First-principles data

ordered Mo0.5W1.5Ta in P-3m1; PBEsol; mean density of states in a window of roughly ±0.2 eV centred on EF: 0.438 states/eV per atom; Voigt–Reuss–Hill shear modulus: 121.7 GPa; isotropic Young's modulus in the Voigt–Reuss–Hill (VRH) scheme: 318.9 GPa; elastic stiffness constant C11: 435.6 GPa; elastic stiffness constant C12: 194.4 GPa; elastic stiffness constant C13: 207.9 GPa
ZrVW2 in P4/mmm; PBEsol; mean density of states in a window of roughly ±0.2 eV centred on EF: 1.176 states/eV per atom; Fermi-surface average of vF: 4.247 10⁵ m/s; Voigt–Reuss–Hill shear modulus: 36.04 GPa; isotropic Young's modulus in the Voigt–Reuss–Hill (VRH) scheme: 102.1 GPa; elastic stiffness constant C11: 267.3 GPa; elastic stiffness constant C12: 202.3 GPa
CaGa2Si2 (calcium gallium silicide) in P63/mmc; MS0 (remark: doubtful); mean density of states in a window of roughly ±0.2 eV centred on EF: 0.341 states/eV per atom
Nb2Ni3Co in R-3m, at 2.5 GPa; r2SCAN; mean density of states in a window of roughly ±0.2 eV centred on EF: 1.467 states/eV per atom
Rh5Zn intermetallic in P4/mmm, ε_biax = +2.4% in the (001) plane; PBEsol; mean density of states in a window of roughly ±0.2 eV centred on EF: 1.315 states/eV per atom; energy difference ΔE with respect to the unstrained lattice: 16.25 meV/atom; avg. in-plane stress (+ = tension): 7.302 GPa
LaAgSb (lanthanum silver antimonide) in P63/mmc; rSCAN; mean density of states in a window of roughly ±0.2 eV centred on EF: 0.783 states/eV per atom
ordered Mo0.5W0.5Ge2 in Cmmm, under 9 GPa; LAK; mean density of states in a window of roughly ±0.2 eV centred on EF: 0.107 states/eV per atom
Sr3N2 (strontium nitride) in P-3m1; optB88-vdW; mean density of states in a window of roughly ±0.2 eV centred on EF: 0.618 states/eV per atom
RuAuZn2 intermetallic in Fm-3m, at the lattice parameters of RuCuZn2; HSE06; mean density of states in a window of roughly ±0.2 eV centred on EF: 0.272 states/eV per atom; Fermi-surface average of vF: 7.818 10⁵ m/s
Pd5Au2Cu intermetallic in I4/mmm; WC (remark: doubtful); mean density of states in a window of roughly ±0.2 eV centred on EF: 0.937 states/eV per atom
TiTa2W in P4/mmm, on the lattice of TiTa2Cr; HSE06; mean density of states in a window of roughly ±0.2 eV centred on EF: 1.045 states/eV per atom; Fermi-surface average of vF: 4.706 10⁵ m/s
Co2PdPt5 in I4/mmm; MS0; mean density of states in a window of roughly ±0.2 eV centred on EF: 1.437 states/eV per atom; spin polarization near EF: -54.56 %; largest atomic spin magnetic moment: 2.264 μB
TaInS2 (tantalum indium sulfide) in P-6m2, +2.4% uniaxial deformation along [0001]; LDA (VWN); mean density of states in a window of roughly ±0.2 eV centred on EF: 0.386 states/eV per atom; Fermi-surface average of vF: 4.980 10⁵ m/s
SrIr3Ga2 intermetallic in P6/mmm; SCAN (remark: doubtful); mean density of states in a window of roughly ±0.2 eV centred on EF: 0.512 states/eV per atom
AgGa2SbSe2 in I-4m2; HLE17; mean density of states in a window of roughly ±0.2 eV centred on EF: 0.041 states/eV per atom
Heusler ZrPd2Al in Fm-3m; r2SCAN; mean density of states in a window of roughly ±0.2 eV centred on EF: 0.651 states/eV per atom; Fermi-surface average of vF: 4.170 10⁵ m/s